DFT (r2SCAN) run on monoclinic SrRuN3 (P2/m, #10) finished: σ_abs/V for a small spherical nanoparticle in water at λ = 400–700 nm = 15 μm²/μm³, σ_abs/V for a small spherical nanoparticle in water at λ = 700–1350 nm = 9.3 μm²/μm³
DFT (r2SCAN) run on CuGa12Al6 (R-3) finished: σ_abs/V for a small spherical nanoparticle in water at λ = 400–700 nm = 6.0 μm²/μm³, σ_abs/V for a small spherical nanoparticle in water at λ = 700–1350 nm = 1.5 μm²/μm³
DFT (r2SCAN) run on orthorhombic SrIrAl (Pbcm, #57) finished: σ_abs/V for a small spherical nanoparticle in water at λ = 400–700 nm = 17 μm²/μm³, σ_abs/V for a small spherical nanoparticle in water at λ = 700–1350 nm = 5.6 μm²/μm³
DFT (r2SCAN) run on monoclinic Ca2Rh3As2 (C2/m, #12) finished: σ_abs/V for a small spherical nanoparticle in water at λ = 400–700 nm = 20 μm²/μm³, σ_abs/V for a small spherical nanoparticle in water at λ = 700–1350 nm = 6.6 μm²/μm³
DFT (r2SCAN) run on Sr2Pt4Sb3As (P-4m2) finished: σ_abs/V for a small spherical nanoparticle in water at λ = 400–700 nm = 26 μm²/μm³, σ_abs/V for a small spherical nanoparticle in water at λ = 700–1350 nm = 6.2 μm²/μm³
DFT (r2SCAN) run on hexagonal Ni2TiGa (P63/mmc, #194) finished: σ_abs/V for a small spherical nanoparticle in water at λ = 400–700 nm = 11 μm²/μm³, σ_abs/V for a small spherical nanoparticle in water at λ = 700–1350 nm = 4.3 μm²/μm³
DFT (r2SCAN) run on monoclinic Ni8Si2B (C2/m, #12) finished: σ_abs/V for a small spherical nanoparticle in water at λ = 400–700 nm = 17 μm²/μm³, σ_abs/V for a small spherical nanoparticle in water at λ = 700–1350 nm = 5.3 μm²/μm³
DFT (r2SCAN) run on Cu5As (Cmmm) finished: σ_abs/V for a small spherical nanoparticle in water at λ = 400–700 nm = 20 μm²/μm³, σ_abs/V for a small spherical nanoparticle in water at λ = 700–1350 nm = 4.3 μm²/μm³
DFT (r2SCAN) run on tetragonal Sc5Au2Sb (I4/mcm, #140) finished: σ_abs/V for a small spherical nanoparticle in water at λ = 400–700 nm = 20 μm²/μm³, σ_abs/V for a small spherical nanoparticle in water at λ = 700–1350 nm = 6.5 μm²/μm³
DFT (r2SCAN) run on orthorhombic Zr2NiAl5 (Pbam, #55) finished: σ_abs/V for a small spherical nanoparticle in water at λ = 400–700 nm = 13 μm²/μm³, σ_abs/V for a small spherical nanoparticle in water at λ = 700–1350 nm = 5.6 μm²/μm³
DFT (r2SCAN) run on triclinic Zn3Sn (P-1, #2) finished: σ_abs/V for a small spherical nanoparticle in water at λ = 400–700 nm = 5.6 μm²/μm³, σ_abs/V for a small spherical nanoparticle in water at λ = 700–1350 nm = 2.0 μm²/μm³
DFT (r2SCAN) run on Ca2Zn3Ga4Si (P-4m2) finished: σ_abs/V for a small spherical nanoparticle in water at λ = 400–700 nm = 10 μm²/μm³, σ_abs/V for a small spherical nanoparticle in water at λ = 700–1350 nm = 5.3 μm²/μm³